Simulation summary

At the DFT (LDA) level, (La, Ga) co-substituted perovskite SrTiO3 (2 La on Sr sites and 2 Ga on Ti sites per 8 formula units) (one quasi-random cell, stress-free) (remark: not checked against measurements) shows an E_form from 0.75 perovskite-type SrTiO3 and 0.25 perovskite-type LaGaO3 of -0.1 meV per formula unit.